Calculated properties

the aqueous cleavage of the Si-N bond of Si(NH2)(OH)2-NH2 (a cluster model of silicon nitride) by HO2⁻ (keeping its O-O bond), 3 further explicit waters, etchant at 1 mol/L, associative path by LC-ωPBE-D3(BJ)/SMD//B3LYP-D4 (remark: this method missed its lab check) => ΔGRC relative to isolated reactants (T = 25 °C) 11.9 kJ/mol, relative Gibbs energy of TS1 (Si-O formation, 25 °C, separated reactants taken as zero) 36.1 kJ/mol, ΔG for forming the first intermediate, an adduct, from the separate reactants at 25 °C 19.6 kJ/mol, Gibbs free energy of TS2 (2 H transfers) relative to the separated reactants at 25 °C 32.1 kJ/mol, free energy of intermediate 2 (an adduct) with respect to the isolated reactants at 25 °C -2.5 kJ/mol, Gibbs free energy of TS3 (Si-N bond cleavage) relative to the separated reactants at 25 °C 15.2 kJ/mol
heavily zinc-doped 3C-SiC (F-43m, doping concentration 1.5×10²¹ cm⁻³, 3.12% C-site substitution), neutral dopants in a periodic supercell, undoped r2SCAN lattice parameters, without SOC by r2SCAN (remark: not checked against measurements; the valence band edge is ill-defined) => mean energy of the minority-spin Zn p level in the conduction band (above the valence band edge) 1.92 eV, bottom of the minority-spin Zn p level in the conduction band (above the valence band edge) 1.82 eV, top of the minority-spin Zn p level in the conduction band (above the valence band edge) 2.07 eV, filling of the minority-spin Zn p level in the conduction band 1.0 %, share on Zn of the minority-spin Zn p level in the conduction band 28 %
α-cristobalite SiO2(101) surface with 4.9 single silanol groups/nm², reaction O-H* + TiCp(OMe)3 → O-Ti(C5H5)(OMe)2* + MeOH (first ligand exchange), 1.63 nm² surface cell by r2SCAN+rVV10 (remark: not checked against measurements) => initial-state adsorption energy ΔE_ads (negative if energetically favourable) -1.36 eV, reaction energy from separated reactants to separated products -0.79 eV, ΔE from infinitely separated reactants to infinitely separated products for the best of the sites tested -1.03 eV, ΔE (separated reactants → adsorbed products, before desorption) -1.50 eV, energy cost of releasing the product molecule from the surface into the gas phase 0.70 eV
reaction 5 MoH2Cp2(g) + 9 SiH2Cl2(g) → Mo5Si3(s) + 10 CpH(g) + 6 SiHCl3(g) + 6 H2(g) by RPBE//rev-vdW-DF2 (remark: this method missed its lab check, putting depositions too far uphill) => ΔE_elec of reaction -3.70 eV, Gibbs free energy of reaction at 200 °C and 1 bar partial pressure of each gas -8.91 eV, Gibbs free energy of reaction at 300 °C and 1 bar partial pressure of each gas -10.02 eV, Gibbs free energy of reaction at 400 °C and 1 bar partial pressure of each gas -11.11 eV
amorphous indium-gallium oxide (1:5 In:Ga), O atom (bonded to 1 In and 2 Ga at 1.82 to 2.13 Å) (the 3rd highest in coupling of 3 such), quenched sample no. 8, free of defects by LAK on r2SCAN geometries (remark: such values missed their lab check; a learned potential made the glass) => ¹⁷O QCC (C_Q) -4.83 MHz
H atom transfer from adsorbed CH3N(CH3)CH2CH2NCH3 to the Al-terminated Ni2Al3(10-11) surface, leaving CH3N(CH3)CH2CH2NCH2* by harmonic transition-state theory on rev-vdW-DF2 (remark: this method missed its lab check on barriers; the barrier may be too low, as DFT didn't follow the whole path) => log10 of the forward rate constant in s⁻¹ at 200 °C 2.8, log10 of the forward rate constant in s⁻¹ at 300 °C 4.6, log10 of the forward rate constant in s⁻¹ at 400 °C 5.8, log10 of the backward rate constant in site⁻¹ s⁻¹ at 300 °C and unit coverages 2.1
AlAs (F-43m) with S replacing 1.56% of the As atoms (3.4×10²⁰ cm⁻³), neutral dopants in a periodic supercell, undoped r2SCAN lattice parameters, without SOC by r2SCAN (remark: the same calculation in HSE06 missed its lab check) => optical mass m_opt of the unperturbed host bands filled to the same electron concentration 0.376 mₑ, unscreened plasma frequency ħω_p (rigid-band model of the undoped host, same electron density) 1.12 eV
a-InGaZnO (In:Ga:Zn = 1:2:1), O atom (bonded to 1 In, 1 Ga and 1 Zn; to 3 Ga without the defect; 2.73 Å from the defect) at interstitial H (charge -1; as H on metal; nearest metals Ga at 1.5 Å, Ga at 2.6 Å, Ga at 2.8 Å, Ga at 3.4 Å and Zn at 3.4 Å) by HSE06 on r2SCAN geometries (remark: such values missed their lab check; a learned potential made the glass; usually not the lowest form at this charge; includes a lasting rearrangement of the glass) => ¹⁷O QCC (C_Q) -3.50 MHz
rutile TiO2 with 1 La for Ti and 1 Sb for Ti in 16 formula units, lowest arrangement found, stress-free, space group P1 by r2SCAN+rVV10 (remark: not checked against measurements; the rutile cell is partly reconstructed; the rutile cell can't hold a distortion that may lower it) => maximum oxygen offset with respect to its site in the ideal structure 0.51 Å
SiClCH3 on (110)-oriented tetragonal MoSi2 with a mixed Mo/Si terminating layer by rev-vdW-DF2 => Bader charge on the adsorbate (net) -0.35 e, ΔΦ_ads at an area of 1.25 nm² per adsorbate -0.09 eV, highest harmonic wavenumber of the adsorbate 3026 cm^-1
elementary reaction SiF4* → SiF3* + F* on Si-terminated WSi2(112) (tetragonal phase) at a preadsorbed Si coverage of 14.5 nm⁻², 1.24 nm² surface supercell by rev-vdW-DF2 (remark: not checked against measurements; an adsorbed state may be short-lived; the surface itself rearranges; the search may have missed a lower arrangement of the layer) => ΔE_rxn (species adsorbed separately) -0.99 eV
clean Cu(100), ordered monolayer of the carboxylic acid C13H23F3O2 (R-COOH → RCOO* + ½ H2, R = 12,12,12-trifluorododecyl) by r2SCAN+rVV10 on rev-vdW-DF2 geometries (remark: not checked against measurements; a small difference, which magnifies errors) => reaction energy ΔEr per molecule inserted into the monolayer (from 3.16 to 3.94 molecules/nm², negative if downhill) -2.5 eV, reaction energy ΔEr per molecule inserted into the monolayer (from 3.94 to 4.51 molecules/nm², negative if downhill) -1.5 eV
4H-SiC in P63mc, N on C's site next to O on C's site, on the hexagonal site of C and the quasi-cubic site of C, net spin 1 μB at charge 0 and 0 μB at charge -1, in a metastable form at charge -1 by r2SCAN (remark: one charge is never the lowest (negative U); one charge would lose its carrier to a band; from an extrapolated curve; such values missed their lab check) => Franck–Condon shift dFC in charge state -1, from the geometry of charge state 0 0.42 eV, Huang–Rhys factor S for relaxation in charge state -1 from the geometry of charge state 0 12
clean C54 TiSi2(001) surface, Cl atom (in CH3AlCl2; bonded to Al, and to Ti of the surface; one of 2 alike) of reacted AlMeCl2 (inserted into a surface bond), coverage 0.64 × 10¹⁴ cm⁻² by RPBE ΔSCF on r2SCAN+rVV10 geometries (remark: not checked against measurements; the thin slab distorts; the surface is metastable, as it has a lower form; other products may be lower) => core-level Cl 2p3/2 binding-energy shift (relative to Cl bonded to Al in gaseous AlMeCl2, after adding the adsorbate-free surface's work function) -2.99 eV
reactant complex of the gas-phase oxidative addition CuCp + CH3CH2I → Cu(C2H5)CpI, spin singlet by ωB97X-D3(BJ) => interatomic distance R(C-I) for the bond cleaved during the reaction 2.14 Å, MBO(C–I) for the bond broken during the reaction 1.00, Cu–C distance (bond formed in the reaction) 3.45 Å, copper-carbon bond order from Mayer analysis for the bond that the reaction forms 0.00, Cu–I distance (bond formed in the reaction) 2.44 Å, copper-iodine bond order from Mayer analysis for the bond that the reaction forms 0.63
amorphous indium-zinc oxide (1:1 In:Zn), O atom (bonded to 1 In and 3 Zn; 2.77 Å from the defect) at an O vacancy (charge 0; the missing O was bonded to 1 In and 2 Zn; nearest metals In at 1.2 Å, Zn at 1.8 Å, Zn at 1.8 Å, In at 3.4 Å and Zn at 3.5 Å) by LAK on r2SCAN geometries (remark: such values missed their lab check; a learned potential made the glass) => ¹⁷O QCC (C_Q) 1.33 MHz
aqueous cleavage of the Sn-O bond of Sn(CH3)2(OH)-OSn(OH)2CH3 (a cluster model of a tin-oxo resist) by HF2⁻, with 3 extra explicit water molecules and 1 M etchant, route where the new group first attaches to the metal by r2SCAN-D4/SMD//B3LYP-D4 (remark: this method missed its lab check; the change with temperature is unreliable; the metal has fewer neighbors than in many solids, so may react far more easily than its film; the metal may hold too few waters; ωB97M-V's barriers on metals are below measured ones; forms with a further bridge, which can be much lower, were left out) => log10 of the Eyring rate constant per bond (s⁻¹) at 80 °C and 1 M etchant 7.3
InSb in F-43m, in shear on (111) along [-1-12], other stresses relaxed by RPBE (remark: the same calculation in r2SCAN missed its lab check) => ideal shear strength τ_max (first peak of true stress vs. strain) 3.74 GPa
gaseous AlCl2(hmds), name: (bis(trimethylsilyl)amido)dichloroaluminium by r2SCAN-D4//ωB97X-D3(BJ) (remark: this method's mean absolute error is over its lab check's limit) => first vertical ionization energy 8.53 eV
sapphire (aluminium oxide), Tc replacing Al (Tc_Al), charge +2, spin 1, about C1 symmetry, nucleus: Al with 6 O at 1.79 to 2.12 Å, 2.88 Å from the atom with the most spin by r2SCAN on HSE06 geometries (remark: the isotropic part lacks core polarization) => isotropic hyperfine parameter a for ²⁷Al 7.46 MHz, ²⁷Al dipolar hyperfine coupling b (A∥ = a_iso + 2b) 1.00 MHz
HfO2 in Pca21, Sr on Hf's site next to Y on Hf's site, charge 0, spin 1/2, about C1 symmetry, nucleus: O with 2 Hf at 2.06 Å, 1 Y at 2.25 Å and 1 Sr at 2.86 Å, 2.61 Å from the atom with the most spin by r2SCAN on HSE06 geometries (remark: a lower, rearranged state exists; the electron may be partly the host's own; in a test radical the isotropic part was over 25% off the all-electron value) => isotropic hyperfine parameter a for ¹⁷O -15.8 MHz, A_dip(¹⁷O) (A∥ = A_iso + 2A_dip) -12.3 MHz
transition state of the gas-phase protolysis MoCp2Cl2 + CH3OH → Mo(CH3O)Cp2Cl + HCl, along the singlet reaction coordinate by ωB97X-D3(BJ) => imaginary frequency ν‡ (absolute value) 177 cm^-1, q_Hirshfeld (first reactant fragment) 0.07 e
C substituting for O, with H added, near the a-HfO2/a-InGaZn4O7 interface, 6.2 angstroms inside the InGaZn4O7 (amorphous) from interface 1 by HISS (remark: one site in one model; includes a wider rearrangement of the stack; an unsure charge correction; not checked against measurements) => passivation energy with respect to molecular H2 for EF at midgap of amorphous InGaZn4O7 (exothermic < 0) -1.77 eV
Rh(110)/HfO2(100)/Rh(110) heterostructure in short circuit with HfO2 in the P42/nmc phase, film of 8 cation layers held to the polar phase's cell, pseudocubic indexing, 4-fold axis in-plane and aligned with the polar phase's long axis, face-centred cubic Rh in-plane strained to the film, abrupt, single domain by LDA on r2SCAN+rVV10 geometries (remark: not checked against measurements) => E − E_polar for the same capacitor stack 83 meV per formula unit, energy relative to the polar capacitor attributable to the two interfaces plus the field 0.02 J/m^2
ferroelectric SBT, In replacing Bi (In_Bi) by r2SCAN with HSE06 band edges (remark: a lower state may be missing; the host's gap is unsure) => transition level ε(0/2-) measured from the VBM 3.36 eV, transition level ε(0/2-) measured down from the CBM 0.41 eV
complexation of [La(SO4)(H2O)8]⁺ by SO4²⁻ in aqueous solution, forming [La(SO4)2(H2O)7]⁻ and releasing H2O, ligand, in any protonation state: sulfate by PBE0-D3(BJ)/SMD//B3LYP-D4 with no outer waters (remark: the same calculation in ωB97M-V/SMD missed its lab check; the method's mean absolute error on like measurements is 10.0 log units) => base-10 logarithm of the binding constant K at 25 °C 7.5
a-Al2O3/a-InGaZnO4 stack, added F atom (bonded to 1 Al at 1.76 Å and 1 In at 2.34 Å with an angle of 121°; 0.7 Å into the amorphous InGaZnO4 from the interface) at an O vacancy with added H and F (charge +2; 0.6 Å into the amorphous InGaZnO4 from the interface) in a stack by r2SCAN ΔSCF on HSE06 geometries (remark: atoms' shifts narrowly missed their lab check; one small model of the interface; includes a wider rearrangement of the stack; an unsure alignment) => F 1s peak position (binding energy, amorphous InGaZnO4 VBM at zero, calibrated to one experimental peak) 684.40 eV
Ga-substituted Pbca ZrO2 (antipolar orthorhombic), Ga/(all cations) = 6.25%, compensating O vacancy site fraction = 1.56%, Zr30Ga2O63 SQS supercell, one configuration, matched to the polar phase's (001) plane at +1% biaxial strain, own lowest-energy orientation by HSE06 on r2SCAN+rVV10 geometries (remark: not checked against measurements) => theoretical bandgap energy (counting any defect levels) 5.19 eV
an O vacancy with added H near the interface of amorphous Al2O3 on β-Ga2O3(-201), 5.0 Å into the amorphous Al2O3 from interface 1 by TASK (remark: one site in one model; shallow levels aren't counted; the passivant doesn't stay bonded at the defect) => stable charge with the Fermi level at the VBM of β-Ga2O3 3 e, thermodynamically stable charge state with Fermi level at the conduction band edge of β-Ga2O3 1 e
diamond:Sb (Fd-3m host, 3.12% Sb occupancy of the C sites, 5.5×10²¹ dopants per cm³), neutral dopants in a periodic supercell, undoped r2SCAN lattice parameters, without SOC by r2SCAN (remark: the same calculation in HSE06 missed its lab check) => optical mass m_opt of the unperturbed host bands filled to the same electron concentration 0.467 mₑ, unscreened plasma frequency ħω_p (rigid-band model of the undoped host, same electron density) 4.05 eV
amorphous gallium-zinc oxide (2:1 Ga:Zn), Ga atom (bonded to 4 O; 3.16 Å from the defect) at an O vacancy holding one H (charge +1; as H on metal; the missing O was bonded to 2 Ga and 1 Zn; nearest metals Ga at 1.8 Å, Zn at 2.1 Å, Ga at 2.7 Å, Ga at 3.6 Å and Ga at 3.6 Å) by r2SCAN (remark: not checked against measurements; a learned potential made the glass; without the cell's charged background, about 0.2 eV higher per unit of positive charge; with the core hole its sign may differ) => initial-state ΔBE(Ga 1s) vs. the Ga mean in the defect-free film 0.51 eV, defect-induced initial-state shift in the Ga 1s binding energy of the same atom 0.36 eV
gaseous Co(acac)(C4H6), name: (acetylacetonato)(butadiene)cobalt by G0W0@ωB97X-D3(BJ)//ωB97X-D3(BJ) (remark: not checked against measurements; spin-contaminated) => ionisation energy of occupied level 37, counted from the highest, degenerate levels grouped 20.6 eV, ionisation energy of occupied level 38, counted from the highest, degenerate levels grouped 22.4 eV, ionisation energy of occupied level 39, counted from the highest, degenerate levels grouped 23.2 eV, ionisation energy of occupied level 40, counted from the highest, degenerate levels grouped 23.7 eV, ionisation energy of occupied level 41, counted from the highest, degenerate levels grouped 24.4 eV, ionisation energy of occupied level 42, counted from the highest, degenerate levels grouped 25.8 eV